DFT results

In-Ga-Zn oxide (amorphous, 3:1:1 metal atomic ratio), In atom (bonded to 5 O at 2.03 to 2.59 Å), undefected host, quenched structure no. 8 by LAK on r2SCAN geometries (remark: such values missed their lab check, which had only other elements; a learned potential made the glass) => ¹¹⁵In nuclear quadrupole coupling constant (C_Q) 249 MHz
SiO2 on (001) silicon (model 3), Si dangling bond (backed by three Si, a centre of the Pb family) with Al in place of the Si near the interface, d_int = 0.9 Å (in Si, from interface #1) by HISS (remark: one site in one model; a hybrid's energy for a metal is a doubtful reference; not checked against measurements) => passivation reaction energy (negative if exothermic) exchanging atoms with fcc Al and Si (Fermi level at mid-gap of Si) -0.01 eV
one Cl atom replacing one O atom in amorphous Ga-Zn oxide (Ga:Zn atomic ratio 2:1) by HSE (remark: a learned potential made the glass; not checked against measurements) => standard deviation over sites of the Fermi level, counted upwards from the conduction band minimum, at which the ion takes two electrons and parts into a neutral O vacancy and a distant ion (charge +1) 0.37 eV
pristine aluminum (111) substrate, C atom (in C8H13Pt; bonded to 3 C and Pt) of the adsorbed product of the step Pt(MeCp)Me3 → Pt(MeCp)Me2* + Me*, adsorbate coverage of 0.91 per nm² by r2SCAN on r2SCAN+rVV10 geometries (remark: the product may have lower forms; a charge-transfer final state, so the main line may lie higher) => final-state Bader charge of C, including the core-hole charge -1.21 e, ΔN_Bader of the adsorbate (core-hole state minus ground state, overestimates charge transfer) 0.54